Computed values

HBr on the fluorinated (111) surface of bixbyite In$_{2}$O$_{3}$ carrying 3.4 bridging F atoms per nm², not dissociated, surface concentration 0.56E14 cm-2 by r2SCAN+rVV10 (remark: at best metastable, as a reacted form is lower in r2SCAN+rVV10) -> net Bader charge of the adsorbate 0.07 e, change in vacuum level on adsorption -0.24 eV